Simulation summary

compound	symmetry	system	method	hole effective mass mh* harmonically averaged over directions [m0]
MgHgZn2Te4	Amm2	-	r²SCAN	0.181
K4Cu2AsSb	No. 38	-3% uniaxial strain along [100]	revTPSS	1.566